Computed values

compound & space group & system & theory & remark & result \\
\hline
aqueous Sc-O scission with HF$_{2}$⁻ as the etching species (ScCl$_{2}$(H$_{2}$O)-OSc(OH)$_{2}$(H$_{2}$O) cluster for Sc$_{2}$O$_{3}$) & - & microsolvated by 3 extra waters, 1 mol/L etchant, metal binds the entering ligand first & r2SCAN-D4/SMD//B3LYP-D4 & this method missed its lab check; the change with temperature is unreliable; the metal has fewer neighbors than in many solids, so may react far more easily than its film; the metal may hold too few waters; ωB97M-V's barriers on metals are below measured ones; forms with a further bridge, which can be much lower, were left out & per-bond log10 TST rate (rate in s⁻¹) for 1 M etchant at T = 80 °C 5.7 \\
bare monoclinic-phase ZrO$_{2}$ (-111) substrate & - & N atom (bonded to 2 C and Ti; one of 2 alike) of intact adsorbed Ti(NMe2)4, adsorbed at an areal density of 0.75/nm² & PBEsol ΔSCF on r2SCAN+rVV10 geometries & not checked against measurements & N 1s binding energy minus that of N bonded to 2 C and Ti in gas-phase Ti(NMe2)4 -0.33 eV \\
Rh(CH2CHCH2)(CO)2 adsorbed on Si-terminated MnP-type RhSi(011) (axes b < a < c) precovered with 7.6 CH3 per nm² & - & A = 1.58 nm² & rev-vdW-DF2 & the layer rearranges into a higher form than its reference, and a lower one may exist; the search may have missed a lower arrangement of the layer & nearest surface Si distance from adsorbate Rh 2.39 angstrom; shortest Rh(adsorbate)–Rh(surface) bond length 2.74 angstrom; nearest surface Si distance from adsorbate C 1.94 angstrom; nearest surface Rh distance from adsorbate C 2.07 angstrom; maximum Rh-C bond length within the adsorbate 2.29 angstrom; longest intra-adsorbate C-C bond length 1.50 angstrom \\
a-Ga-Zn-O (cation ratio Ga:Zn = 1:5) & - & Zn atom (bonded to 3 O at 1.89 to 1.92 Å), pristine, quenched model 3 & r2SCAN with semicore states & such values missed their lab check; a learned potential made the glass & ⁶⁷Zn quadrupole coupling constant (C_Q) 53.9 MHz \\
hcp Ru, (10-11)[1-210] symmetric tilt GB & - & loaded normal to the GB at 0 K, lateral dimensions fixed, 28-site bicrystal, minimum width 2.7 Å, GB spacing 14 Å, 450 eV cutoff, strain relative to the clean bicrystal length, tension positive & RPBE & not fully relaxed & σ$_{n}$ at ε = 14.25% 24.7 GPa; σ$_{n}$ at ε = 15% 22.2 GPa \\
hydroxyl-covered (0001) face of alpha-Al$_{2}$O$_{3}$ bearing 15.3 bridged OH groups per square nanometre & - & surface O atom (bonded to H and 2 Al, and to In of the adsorbate; 0.1 Å above the adsorbate-free surface's top heavy atom) beside the adsorbed product of the step O-H* + O-InMe2* → (O)2InMe* + CH4 (earlier: InMe3 binds at O-H and loses Me as CH4), adsorbed at an areal density of 0.73/nm² & r2SCAN ΔSCF on r2SCAN+rVV10 geometries & its lab check passed, but had no case like this; the product may have lower forms & E$_{B}$(O 1s) (adsorbate-free surface E$_{vac}$ = 0, calibrated to one experimental line) 536.45 eV; O 1s relative binding energy (substrate line set to zero) 2.21 eV; initial-state term of ΔE$_{B}$(O 1s) relative to the substrate line 1.67 eV; O 1s core-level shift from the substrate line (final-state part only) 0.54 eV \\
2H-MoS2 & P63/mmc & Re on Mo's site next to interstitial H, 2H polytype, at the measured lattice, charge 0, Cs symmetry, local vibrational mode: the 3rd highest of 3, a bend or wag of H across its bond to S & RPBE & - & harmonic wavenumber ν̃ 686 1/cm \\
cubic platinum dialuminide & Fm-3m, No. 225 & randomly distributed Pt vacancies, 17% of Pt sites, equivalent to 5.8 per 100 total lattice sites & DFT-PBEsol & - & electronic density of states at the Fermi energy, N(E$_{F}$) 0.40 states/(eV atom) \\
near-surface diffusion of atomic B into the Rh(110) slab & - & B coverage 1.6 atoms/nm², from the most stable surface site to the most stable subsurface site up to 2.15 Å deep & RPBE + harmonic transition-state theory on rescaled rev-vdW-DF2 geometries and vibrations & not checked against measurements & log10 k (k in s⁻¹) at 200 °C 6.6; log10 k (k in s⁻¹) at 300 °C 7.7; log10 k (k in s⁻¹) at 400 °C 8.5 \\
Si-N bond breaking by acid hydrolysis (H$_{3}$O⁺ in water, Si3N4 cluster model Si(NH$_{2}$)$_{3}$-NH$_{2}$) & - & plus 4 explicit H2O, etchant conc. 1 M, proceeding associatively & LC-ωPBE-D3(BJ)/SMD//B3LYP-D4 & this method missed its lab check; the change with temperature is unreliable; ωB97M-V's Si-N barriers are far below those from measured etch rates & per-bond log10 TST rate (rate in s⁻¹) for 1 M etchant at T = 80 °C 7.0; per-bond log10 TST rate (rate in s⁻¹) for 1 M etchant at T = 160 °C 8.5 \\
wurtzite-type AlN(0001) capacitor with Ti-terminated TiN(111) electrodes at zero bias & - & 8 cation planes thick, rock-salt TiN strained to fit the film, abrupt single-domain model, with 1 N added for each outermost cation at its top interface, polarized toward the top interface & r2SCAN+rVV10 & not checked against measurements; includes any change in the interface's reconstruction & uncorrected E$_{form}$ relative to the stoichiometric interface, with the nitrogen chemical potential set by N$_{2}$ at 0 K -3.03 eV per N added \\
surface reaction AlH(CH$_{3}$)$_{2}$Cl* → Al(CH$_{3}$)$_{2}$Cl* + H* over θ-CuAl$_{2}$(101) (Al/Cu termination) & - & - & harmonic transition-state theory on RPBE//rev-vdW-DF2 & no saddle was found on the path & log10 of the backward rate constant in site⁻¹ s⁻¹ at 300 °C and unit coverages 8.4 \\
a-Ga-Zn-O (cation ratio Ga:Zn = 1:1) & - & Zn atom (bonded to 4 O; 3.41 Å from the defect) at an O vacancy holding two H (charge +2; as one H on metal and a hydroxyl; the missing O was bonded to 2 Ga and 1 Zn; nearest metals Ga at 1.7 Å, Ga at 1.9 Å, Zn at 2.3 Å, Zn at 2.7 Å and Ga at 3.4 Å) & LAK on r2SCAN geometries & such values missed their lab check; a learned potential made the glass & ⁶⁷Zn quadrupole coupling constant (C_Q) -29.6 MHz \\
Sn_W substitutional defect in amorphous W$_{64}$B$_{20}$N$_{16}$ & - & sample mean, one value per site & RPBE on r2SCAN geometries & not checked against measurements; a learned potential made the glass; only 2 sites gave a value; sites were chosen for an easy hop of the host's atom & binding energy to a neighboring W vacancy (positive = attractive) 0.93 eV; migration barrier into a neighboring W vacancy 0.12 eV; E$_{a}$(vacancy hop) − E$_{a}$(W self-hop), from barrier difference minus vacancy binding -1.52 eV \\
amorphous In-Ga-Zn oxide (In:Ga:Zn = 3:2:1) & - & O atom (bonded to 3 In and 1 Ga; 3.96 Å from the defect) at interstitial H (charge +1; as a hydroxyl; nearest metals Zn at 2.3 Å, Ga at 2.4 Å, In at 2.6 Å, Ga at 3.0 Å and In at 3.0 Å) & LAK on r2SCAN geometries & such values missed their lab check; a learned potential made the glass & NQCC C_Q for ¹⁷O 2.47 MHz \\
wz-ZnO:Li,Sc with 16.7% Li and 16.7% Sc as percentages of all cation sites & - & no applied stress, one quasirandom Zn$_{32}$Li$_{8}$Sc$_{8}$O$_{48}$ supercell, single-domain homogeneous reversal by way of the h-BN-type structure & DFT (LDA) & the same calculation in r2SCAN+rVV10 missed its lab check; real films switch at far lower fields & intrinsic coercive field from the maximum slope of the switching path, forward 6.2 MV/cm; intrinsic E$_{c}$ from the steepest slope of the path (backward) 4.9 MV/cm \\
a-In-Ga-O (cation ratio In:Ga = 1:2) & - & O atom (bonded to 1 In and 2 Ga; 3.17 Å from the defect) at an O vacancy (charge +2; the missing O was bonded to 1 In and 2 Ga; nearest metals Ga at 2.1 Å, In at 2.1 Å, Ga at 2.2 Å, Ga at 2.6 Å and Ga at 3.4 Å) & DFT (r2SCAN) & not checked against measurements; a learned potential made the glass; without the cell's charged background, about 0.2 eV higher per unit of positive charge; with the core hole its sign may differ & ΔE$_{B}$(O 1s, initial state) with respect to the pristine-film O average 0.01 eV; initial-state O 1s core-level shift (CLS) from the same atom's binding energy in the pristine structure 0.12 eV \\
the gas-phase dissociation MgCpCl → MgCp + Cl & - & - & B2GP-PLYP-D3(BJ)//ωB97X-D3(BJ) & not checked against measurements & BDE at 0 K 4.84 eV \\
Ni(tmeda)(C2H5)Cl adsorbed on Ni(111) & - & tmeda: tetramethylethylenediamine & rev-vdW-DF2 & this method missed its lab check; some starts fell apart, so it may be short-lived & formation energy E$_{f}$ with respect to solid nickel and gaseous CH$_{4}$, NH$_{3}$, HCl and H$_{2}$ 4.97 eV \\
near-interfacial O_i defect in an a-HfO$_{2}$/a-In$_{2}$O$_{3}$ stack & - & 2.9 Å into the amorphous In2O3 from interface 2, bonded to 1 Hf + 2 In at charge +1, bonded to 4 In at charge -2, Fermi level at the VBM of amorphous In2O3, against O2 molecules & HISS & one site in one model; the defect moves or rebonds away from this site; not checked against measurements & formation energy, charge state 0 0.41 eV \\
added Y atom in a-ZrO$_{2}$ & - & charge: +3, configurational average over supercells & DD-PBE0 on r2SCAN geometries & not checked against measurements; a learned potential made the glass; a lower path may be missing & migration barrier over 10 Å from the lowest-energy site 4.63 eV \\
α-cristobalite SiO$_{2}$(101) surface with 4.9 single silanol groups per nm² & - & band of the bend of OH bonded to Hf and Si (one mode per cell) at the reacting site after the step O-HfCl3* + H2O2 → O-HfCl2(OOH)* + HCl (earlier: HfCl4 binds at O-H and loses Cl as HCl), simulation cell of 1.6 nm² & HSE06-D3(BJ) & such values missed their lab check in r2SCAN+rVV10; the product may have lower forms & band position (harmonic approximation) 1172 1/cm \\
PtSSe (Se-Pt-S from the top) on SnS$_{2}$ in the AbC BcA stacking & - & stacking sequence read from the bottom up, capital letters denote anions, lattice-matched by strain & r2SCAN+rVV10 & not checked against measurements & ΔE relative to AbC AbC stacking 1.03 meV per unit cell; perpendicular distance between facing atomic planes of neighbouring layers 2.982 angstrom; out-of-plane potential difference (top minus bottom, in vacuum) 663.4 mV; interlayer shear mode (SM) frequency for rigid layers 18.0 1/cm; rigid-layer compressional mode frequency 31.4 1/cm; interlayer charge transfer (electrons moved from the lower to the upper layer) 1.31 ×10¹² cm⁻² \\
Sc(acac)3 adsorbed on Al/Sc-terminated Al3Sc(111) precovered with 6.9 H per nm² & - & 2.03 nm² cell, acac: acetylacetonate & rev-vdW-DF2 & this method missed its lab check on clean surfaces; the search may have missed a lower arrangement of the layer & E$_{ads}$ (negative if bound) -2.23 eV; E$_{ads}$ − E$_{ads}$(clean surface), positive if weaker 0.69 eV \\